First-principles data

Within r2SCAN on r2SCAN+rVV10 geometries, 2H-MoS2 (P63/mmc) substitutionally doped with tantalum to 3.7×10²⁰ cm⁻³ (2% of the molybdenum sites) (bulk layered structure, periodically repeated neutral impurities, r2SCAN+rVV10 lattice of the pure host, spin-orbit coupling not included) (remark: not checked against measurements) is found to have a calculated band gap of the pristine host of 1.030 eV. Within RPBE//rev-vdW-DF2, CH2CCCCH2(ads) on CoSi2(110) with Co/Si termination (remark: the same calculation in rev-vdW-DF2 missed its lab check) is found to have an adsorption energy, with more negative values meaning stronger binding of -1.86 eV and an energy of formation from CH4(g) and H2(g) of 7.55 eV. The reaction OH* + aniline → NHPh* + H2O on GaN(0001) with every outermost Ga atom capped, 75% by OH and 25% by H2O (lateral cell area 1.05 nm², under 10 Pa of gas) was studied in transition-state theory on ωB97M-V//r2SCAN+rVV10 (remark: r2SCAN+rVV10 missed its lab check on sticking probabilities; other bonds change too; the polar slab has an unscreened field; the slab has a lower form), where its Arrhenius Ea of the reaction from the adsorbed state at 250 °C equals 1.16 eV, its log10 of the forward rate constant from the adsorbed state (s⁻¹) at 250 °C equals -1.2, its log10 of the rate constant of the reverse reaction in s⁻¹ at 250 °C equals 5.0 and its log10 of the reactive uptake coefficient at 250 °C equals -12.7. Within HSE06 ΔSCF on r2SCAN geometries, the Sn-vacancy pair (Sn_Hf–V_O) in monoclinic hafnium dioxide [P21/c] (charge +2, on the O site with 3 Hf at 2.04 to 2.14 Å, atom: Sn with 6 O at 2.02 to 2.15 Å, part of the defect) (remark: such values missed their lab check, which had only other elements) is found to have a Sn 3d core-level binding energy shift relative to substitutional Sn on the Hf site in charge state 0 of 0.65 eV. The reaction RuO4 → RuO3* + O* at a full inhibitor layer of ethanethiol (bound by EtSH → C2H5S* + ½ H2; 5.0 per nm²), less one molecule per cell, on bare (100) face of TiN (lateral cell area 1.78 nm², under 10 Pa of gas) was studied in transition-state theory on rev-vdW-DF2//r2SCAN+rVV10 (remark: not checked against measurements; its electronic state is in doubt; other bonds change too; the inhibitors move aside, over an unknown barrier; with estimated vibrations), where its Arrhenius Ea of the reaction from the adsorbed state at 250 °C equals 1.29 eV, its log10 of the forward rate constant from the adsorbed state (s⁻¹) at 250 °C equals 0.7, its log10 of the rate constant of the reverse reaction in s⁻¹ at 250 °C equals 10.0 and its log10 of the forward turnover frequency in s⁻¹ at 250 °C, neglecting the reverse reaction equals 0.7. Within one-shot HSE06 on r2SCAN+rVV10 orbitals and geometries, a substrate-free Hf0.5Zr0.5O2 film with a thickness of 8 cation layers, cut parallel to the (101) plane of the polar Pca21 crystal (c as the polar axis, Hf layers alternating with Zr layers, each surface carrying 5 adsorbed H2O per 37 Å²) (remark: not checked against measurements) is found to have a bulk energy of the parent phase with respect to monoclinic P21/c bulk of 66.1 meV per cation. *CH2 → *CH + *H on t-MoSi2(112) (tetragonal phase, Si-terminated) was studied in harmonic transition-state theory on optB88-vdW//rev-vdW-DF2 (remark: the same calculation in rev-vdW-DF2 missed its lab check on barriers; the surface itself rearranges), where its common logarithm of the rate constant of the back reaction in s⁻¹ per site, at 300 °C and unit coverages equals 3.6. Within CCSD(T)//ωB97X-D3(BJ), the gas-phase ion-pair formation e⁻ + OEt → HCHO⁺ + CH3⁻ + e⁻ (parent molecule: ethoxyl radical) (remark: not checked against measurements; a structure keeps a stray imaginary mode) is found to have a 0 K thermochemical limit for the reaction of 11.26 eV. Within r2SCAN + T-matrix and Boltzmann transport, interstitial H in rutile SnO2 [P42/mnm] (charge +1, no free-carrier scattering, 1e20 defects/cm³, averaged over directions) (remark: this method missed its lab check on dopants that give free carriers; the defect's scattering is probably a little low) is found to have a κ_lat(200 K) of 66.4 W m⁻¹ K⁻¹, a κ_lat(400 K) of 30.4 W m⁻¹ K⁻¹ and a κ_lat(600 K) of 19.6 W m⁻¹ K⁻¹. Within HSE06 ΔSCF on r2SCAN geometries, low-density amorphous InGaZnO4 (5.53 g/cm³) (non-defective cell, melt-quench realization 4) (remark: such values missed their lab check; a learned potential made the glass) is found to have a change in the average core-level separation Eb(O 1s) − Eb(In 3d) compared with the In2O3 crystal of 0.21 eV, an avg. O 1s − Ga 2p BE separation shift (sample minus β-Ga2O3 crystal) of -0.28 eV and a change in the average core-level separation Eb(O 1s) − Eb(Zn 2p) compared with the ZnO crystal of -0.32 eV. Within scalar-relativistic r2SCAN, the isolated neutral Tc–Hg diatomic system (lowest state found, φ defined by V(r) = (Z_1Z_2e²/4πε_0r)φ(r)) (remark: not checked against measurements; r2SCAN's free Tc atom has a configuration that isn't the lowest in CCSD(T)) is found to have a screening function χ at an internuclear separation of 1.8 Å of 0.000371, a screening function χ at an internuclear separation of 2 Å of 0.000168, a screening function χ at an internuclear separation of 2.2 Å of 5.77e-05, a screening function χ at an internuclear separation of 2.4 Å of 5.3e-06 and a screening function χ at an internuclear separation of 2.6 Å of -1.6e-05. Within scalar-relativistic r2SCAN, the isolated neutral Se–Tl diatomic system (sign convention: + for a positive Tl end, state: lowest found) is found to have a μ(R = 0.35 Å) of -3.90 D, a μ(R = 0.4 Å) of -3.53 D, a μ(R = 0.45 Å) of -0.27 D, a μ(R = 0.5 Å) of 3.54 D, a μ(R = 0.6 Å) of 1.74 D and a μ(R = 0.7 Å) of 0.02 D. Within r2SCAN+rVV10, the reaction triazole → C2H2N3* + H* (by C-H scission; triazole = 1,2,4-triazole) on clean Cu(111) surface (0.88 nm² surface unit cell) is found to have a transition-state Bader charge of the reacting Cu atom of 0.15 e, a transition-state Bader charge of the reacting C atom of 0.82 e and a transition-state Bader charge of the reacting H atom of -0.03 e. Within hybrid DFT (HSE06), C on Si's site next to a vacancy of O in α-quartz SiO2 [P3221] (in its lowest form at each charge) (remark: the supercell may bias an open shell's anisotropy; depends on the cell's size; not checked against measurements) is found to have a lowest principal value of the force dipole tensor at defect charge q = -1, Fermi level at the top of the valence band (positive when it dilates the crystal) of -17.0 eV, an intermediate principal value of the elastic dipole tensor (positive = expansive) for charge state -1, Fermi level at the VBM of -12.9 eV and a largest elastic dipole eigenvalue at charge -1, Fermi energy at the valence-band maximum (positive if the lattice expands) of 6.4 eV. Within transition-state theory on rev-vdW-DF2//r2SCAN+rVV10, the reaction N-H* + Mo(NMe2)4 → N-Mo(NMe2)3* + HNMe2 (Mo(NMe2)4 = tetrakis(dimethylamido)molybdenum) at a full inhibitor layer of acetylacetone (enol) (bound by Hacac + NH2* → C5H7O2* + NH3; 3.4 per nm²), less one molecule per cell, on amorphous Si3N4 with 4.3 NH2 and 4.3 NH per nm² (1.16 nm² cell, gas at 10 Pa) (remark: not checked against measurements; its edge-sharing tetrahedra may be unusually reactive; its electronic state is in doubt; one patch of a glass that a learned potential made; the slab has a lower form; with estimated vibrations) is found to have a log10 of the rate constant of the reverse reaction in s⁻¹ at 250 °C of 3.6. ZnMe2 adsorbed on bare Si(100), with buckled dimers (p(2×2)) (coverage 0.85 per nm², reacted: split into ZnCH3 (on Si) and CH3 (on Si), 1 Zn-C bond opened) was studied in r2SCAN+rVV10, where its net atomic (Bader) charge on the original adsorbate atoms equals -0.51 e and its shift in the local vacuum level above the surface upon adsorption equals -0.38 eV.